{"formula": "Ag15Mn2O3", "sg": "No. 12", "xc": "r²SCAN", "formation energy [eV per atom]": -0.46}
{"formula": "FeVO4H", "sg": "No. 14", "xc": "r2SCAN+U", "net magnetic moment [μB per atom]": 0.00}
{"formula": "Cu3Mn3As2P", "sg": "No. 189", "xc": "r²SCAN", "density [g/cm³]": 6.78, "cohesive energy [eV/atom]": 3.66, "states at Fermi level [per eV per atom]": 0.147}
{"formula": "ScZnTlTe3", "sg": "No. 160", "xc": "r2SCAN+rVV10", "density [g/cm³]": 6.36, "energy above competing phases [meV/atom]": 24, "cohesive energy [eV/atom]": 3.50}
{"formula": "ThHfPt2", "sg": "Pnma", "case": "no spin", "xc": "r²SCAN", "volume [Å³ per atom]": 21.5}
{"formula": "alpha-moly disilicide", "sg": "No. 139", "xc": "PBEsol", "computed band gap [eV]": 0.00}
{"formula": "Ni6K3Ge2P4", "sg": "No. 8", "xc": "PBEsol", "formation energy [eV per atom]": -0.46}
{"formula": "WLiN2", "sg": "No. 194", "xc": "r²SCAN", "shear modulus [GPa]": 90, "Young's modulus [GPa]": 231}
{"formula": "GaHg2F5", "sg": "No. 71", "xc": "PBE", "net magnetic moment [μB per atom]": 0.00}
{"formula": "MgAc2SiO6", "sg": "No. 225", "xc": "r²SCAN", "density [g/cm³]": 8.57, "energy above competing phases [meV/atom]": 37, "cohesive energy [eV/atom]": 6.48}
{"formula": "Zr3N3ICl3", "sg": "No. 12", "xc": "r2SCAN+rVV10", "formation energy [eV per atom]": -1.94}
{"formula": "Tl2Pt3S4", "sg": "C2/m", "xc": "r2SCAN+rVV10", "bulk modulus [GPa]": 44}
{"formula": "CrLaGe3", "sg": "No. 194", "xc": "PBE", "density [g/cm³]": 7.05, "energy above competing phases [meV/atom]": -6, "cohesive energy [eV/atom]": 4.36, "states at Fermi level [per eV per atom]": 0.44}
{"formula": "Fe5Ta4Si3", "sg": "No. 38", "xc": "PBE", "largest atomic moment [μB]": 1.57, "magnetisation [T]": 0.17, "size of the spin polarisation at Fermi level [%]": 18, "lead of parallel spins over the best other order [meV per magnetic atom]": -13}
{"formula": "UCdF6", "sg": "No. 174", "xc": "r²SCAN", "volume [Å³ per atom]": 14.1}
{"formula": "NaGeH3 (sodium germyl)", "sg": "No. 62", "xc": "r²SCAN", "shear modulus [GPa]": 7.3, "Young's modulus [GPa]": 19}
{"formula": "TcCoO3", "sg": "No. 161", "xc": "r2SCAN linear response, mean field", "mean-field Néel temperature by linear response [K]": 679}
{"formula": "LiBaBi", "sg": "P213", "xc": "r²SCAN", "net magnetic moment [μB per atom]": 0.00}
{"formula": "MnCuF4", "sg": "No. 140", "xc": "HSE06", "computed least direct gap [eV]": 4.04, "density [g/cm³]": 4.70}
{"formula": "Sr2CuO2Cl2", "sg": "I4/mmm", "xc": "r²SCAN", "net magnetic moment [μB per atom]": 0.00}
{"formula": "Sn2Fr4S5", "sg": "No. 8", "xc": "HSE06", "computed band gap [eV]": 2.92}
{"formula": "AgAlSe2 (silver aluminum diselenide)", "sg": "No. 166", "xc": "r²SCAN", "density [g/cm³]": 6.06, "cohesive energy [eV/atom]": 3.50, "experimental value": "AgAlSe2 (chalcopyrite, I-42d): density 5.07 g/cm³ (X-ray)"}
{"formula": "InCuRb2Br6", "sg": "No. 4", "xc": "HSEsol", "computed band gap [eV]": 2.82}
{"formula": "YIr2Si2", "sg": "I4/mmm", "xc": "r²SCAN", "net magnetic moment [μB per atom]": 0.00}
{"formula": "NaFeF4 (sodium tetrafluoroferrate(III))", "sg": "No. 5", "xc": "r2SCAN+rVV10", "formation energy [eV per atom]": -2.75}
{"formula": "double perovskite NbScBa2O6", "case": "compare: mixture", "xc": "LDA", "volume in LDA [Å³ per atom]": 13.37, "formation energy in LDA [eV per atom]": -3.509}
{"formula": "CoMnSe2", "sg": "I-42d", "xc": "r²SCAN", "largest atomic moment [μB]": 4.20, "magnetisation [T]": 0.25, "lead of parallel spins over the best other order [meV per magnetic atom]": -197}
{"formula": "PtGeTe", "sg": "No. 14", "xc": "r2SCAN+rVV10", "formation energy [eV per atom]": -0.49}
{"formula": "Ac4N2S3", "sg": "No. 12", "xc": "r²SCAN", "net magnetic moment [μB per atom]": 0.00}
{"formula": "TlNaI4", "sg": "No. 22", "xc": "PBE", "net magnetic moment [μB per atom]": 0.00}
{"formula": "ScKFr2Br6", "sg": "No. 225", "xc": "r2SCAN+rVV10", "volume [Å³ per atom]": 37.1}
{"formula": "PdCaO2", "sg": "No. 12", "xc": "HSE06", "computed least direct gap [eV]": 3.56}